Calculated properties

At the r2SCAN ΔSCF on r2SCAN+rVV10 geometries level, an O atom (bonded to C) of intact adsorbed CO2 on fluorine-terminated m-HfO$_2$(001) with a bridging F density of 7.6 nm⁻² (coverage = 0.95/nm2) (remark: not checked against measurements; one of several forms of this termination; the surface is metastable, as it has a lower form) shows an initial-state component of the O 1s binding energy shift with respect to O bound to C in gaseous CO$_2$ of 1.12 eV. At the r2SCAN ΔSCF on r2SCAN+rVV10 geometries level, a surface O atom (bonded to H and 2 La, and to Hf of the adsorbate; 0.1 Å above the adsorbate-free surface's top heavy atom) beside intact adsorbed HfCl4 on hydroxyl-terminated hexagonal La$_2$O$_3$(0001) with a surface OH density of 10.0 nm⁻² (coverage = 0.83/nm2) (remark: its lab check passed, but had no case like this; one of several forms of this termination; the surface is metastable, as it has a lower form; the substrate's O line converged slowly; a bond of the surface opens) shows an O 1s BE shift from the substrate line (initial-state part only) of 1.76 eV. According to r2SCAN ΔSCF on r2SCAN+rVV10 geometries, an O atom (in CH3O3S; bonded to S, and to Si of the surface) of reacted MeSO3H (split into CH3O3S (on Si) and H (on N)) on amorphous Si$_3$N$_4$ with NH$_2$ and NH surface densities of 4.3 and 4.3 nm⁻², respectively (coverage = 0.86/nm2) (remark: not checked against measurements; one small patch, and a learned potential made the glass; the surface is metastable, as it has a lower form; other products may be lower) has an initial-state part of the O 1s shift (relative to O bonded to S in gaseous MeSO3H) of 0.48 eV. According to r2SCAN ΔSCF on r2SCAN+rVV10 geometries, an O atom (in C10H10LaO3; bonded to O and C; one of 2 alike) of the adsorbed product of the step O-La(C5H5)2* + O3 → O-La(C5H5)(C5H5O3)* (earlier: LaCp3 binds at O-H and loses Cp as CpH) on (101) face of alpha-cristobalite SiO$_2$ carrying 4.9 hydroxyls per square nanometre as single silanols (coverage = 0.61/nm2) (remark: not checked against measurements; the product may have lower forms) has an initial-state part of the O 1s XPS chemical shift relative to oxygen bonded to one neighboring oxygen in O$_3$ vapor of -1.48 eV. At the r2SCAN ΔSCF on r2SCAN+rVV10 geometries level, an O atom (bonded to C; O-C 1.14 Å; one of 2 alike) of intact adsorbed dicobalt hexacarbonyl tert-butylacetylene on clean Ir(111) surface (coverage = 0.63/nm2) (remark: not checked against measurements; partly dissociated, with a bond stretched by over 18%; at best metastable, as a reacted form is lower) shows an initial-state part of the O 1s shift (relative to O bonded to C in gaseous CCTBA, after adding the adsorbate-free surface's work function) of 0.33 eV. According to r2SCAN ΔSCF, Mg on Si's site next to interstitial O in 4H-SiC [P63mc] (4H polytype, charge 0, on the C site with 4 Si at 1.88 to 1.90 Å and the Si site with 4 C at 1.88 to 1.89 Å, atom: O with 1 C at 1.32 Å, 1 Si at 1.67 Å and 1 Mg at 1.97 Å, part of the defect) (remark: such values missed their lab check) has an initial-state O 1s binding-energy shift with respect to the O_C defect with charge +2 of -1.65 eV. At the r2SCAN ΔSCF on r2SCAN+rVV10 geometries level, an O atom (bonded to S) of intact adsorbed MeSO3H on bare TiN (100) substrate (coverage = 0.86/nm2) (remark: not checked against measurements; at best metastable, as a reacted form is lower) shows an initial-state part of the O 1s shift (relative to O bonded to S in gaseous MeSO3H, 1.43 Å from its heavy neighbour, after adding the adsorbate-free surface's work function) of 0.84 eV. At the r2SCAN ΔSCF level, a defect pair of indium substituting for tin and indium substituting for tin in alpha-tin(II) oxide [P4/nmm, No. 129] (charge 0, atom: O with 3 Sn at 2.18 to 2.20 Å and 1 In at 2.30 Å, 2.3 Å from the defect) (remark: such values missed their lab check) shows an initial-state component of the oxygen 1s XPS chemical shift, referenced to the defect-free host of -0.12 eV.